a (001) superlattice of rutile TiO2 and ZrO2, 2 and 2 cation planes in turn, stress-free, space group I-4, the ideal rutile cell's axes a ≤ b, single domain at 0 K and fixed strain by DFT (LDA) (remark: the same calculation in r2SCAN+rVV10 missed its lab check; undoped rutile TiO2 comes out much too soft) -> effective dielectric permittivity across the layers for a field swing of ±1 MV/cm 60.0, induced polarization P_ind (1 MV/cm, E ⊥ layers) 5.22 μC cm⁻², energy storage density (ESD) for a cross-plane field of 1 MV/cm 2.62 J/cm³
perovskite-phase CaHfO₃, (001) film at +1% biaxial strain, space group P21/m, pseudocubic axes a ≤ b, single domain at 0 K and fixed strain by DFT (LDA) (remark: not checked against measurements) -> out-of-plane dielectric constant between fields of ±1 MV/cm 22.9, field-induced polarization perpendicular to the film at 1 MV/cm 1.94 μC cm⁻², energy stored per unit volume at a through-thickness field of 1 MV/cm 0.97 J/cm³
perovskite-phase CaTiO₃, (001) film at +2% biaxial strain, space group Pmn21, pseudocubic axes a ≤ b, single domain at 0 K and fixed strain by r2SCAN+rVV10 with PBEsol's Born charges and ε∞ (remark: this method missed its lab check; the cell is polar, so this may be a frozen ferroelectric's response; r2SCAN+rVV10 overestimates undoped CaTiO3's permittivity) -> out-of-plane dielectric constant between fields of ±1 MV/cm 76.7, field-induced polarization perpendicular to the film at 1 MV/cm 6.70 μC cm⁻², energy stored per unit volume at a through-thickness field of 1 MV/cm 3.28 J/cm³
r-TiO₂ (rutile phase), (100) film at -0.5% biaxial strain, space group Pnnm, the ideal rutile cell's axes, single domain at 0 K and fixed strain by DFT-PBEsol (remark: the same calculation in r2SCAN+rVV10 missed its lab check; its symmetry isn't settled; undoped rutile TiO2 comes out much too soft) -> out-of-plane dielectric constant between fields of ±1 MV/cm 254, field-induced polarization perpendicular to the film at 1 MV/cm 22.42 μC cm⁻², energy stored per unit volume at a through-thickness field of 1 MV/cm 9.13 J/cm³
rutile TiO2 with 2 Al for Ti and 2 Ta for Ti in 8 formula units, lowest arrangement found, stress-free, space group Imma, the ideal rutile cell's axes a ≤ b, single domain at 0 K and fixed strain by r2SCAN+rVV10 with PBEsol's Born charges and ε∞ (remark: this method missed its lab check; undoped rutile TiO2 comes out much too soft) -> effective k value along c over ±1 MV/cm 86.6, induced polarisation along the c axis at 1 MV/cm 7.58 μC cm⁻², energy storage density at 1 MV/cm along c 3.69 J/cm³
perovskite CaTiO3, (001) film clamped to the lattice of SrMoO3, space group Pmn21, pseudocubic axes a ≤ b, single domain at 0 K and fixed strain by DFT (LDA) (remark: the same calculation in r2SCAN+rVV10 missed its lab check; the cell is polar, so this may be a frozen ferroelectric's response; r2SCAN+rVV10 overestimates undoped CaTiO3's permittivity) -> out-of-plane dielectric constant between fields of ±1 MV/cm 43.0, field-induced polarization perpendicular to the film at 1 MV/cm 3.72 μC cm⁻², energy stored per unit volume at a through-thickness field of 1 MV/cm 1.85 J/cm³
anatase cell of 8 TiO₂ units with 1 N and 1 F occupying O positions, lowest arrangement found, stress-free, space group Cmm2, the ideal anatase cell's axes a ≤ b, single domain at 0 K and fixed strain by DFT (LDA) (remark: the same calculation in r2SCAN+rVV10 missed its lab check) -> effective dielectric constant along the b axis over a ±1 MV/cm field range 54.2, electric-field-induced polarisation in the b direction under 1 MV/cm 4.71 μC cm⁻², energy stored per unit volume in a 1 MV/cm field parallel to b 2.35 J/cm³
yttrium-doped TiO₂ anatase with interstitial hydrogen (2 Y in place of Ti and 2 H_int in 8 formula units), lowest arrangement found, stress-free, space group P1, the ideal anatase cell's axes a ≤ b, single domain at 0 K and fixed strain by r2SCAN+rVV10 with PBEsol's Born charges and ε∞ (remark: this method missed its lab check; the anatase cell is partly reconstructed) -> effective dielectric constant along the a axis over a ±1 MV/cm field range 56.1, a-axis polarisation induced by a field of 1 MV/cm in the less polarisable sense 4.76 μC cm⁻², energy-storage density W at E = 1 MV/cm (E ∥ a, stiffer sense) 2.36 J/cm³, electric-field-induced polarisation at 1 MV/cm along the softer of the ±a directions 4.99 μC cm⁻², energy storage density (ESD) at 1 MV/cm in the softer of the ±a directions 2.51 J/cm³